Q: What does PBEsol give for a Ba₂Ni₅Ge₄(100) slab (C2/m) (16.2 Å film) (remark: doubtful)?
A: The density of states within about 0.2 eV of the Fermi level is 0.552 states/eV per atom.